{"formula": "SSb6Se3Te5", "sg": "Cm, #8", "case": "nanosheet, 2 layers", "xc": "SevenNet-0+D3(BJ) (machine-learned potential)", "energy of cleavage [J m-2]": 0.43}
{"formula": "SrNiTeO6", "sg": "P312", "case": "neutral H interstitial, 27-atom cell", "xc": "PBEsol", "maximum atomic displacement in the host lattice [Å]": 0.254}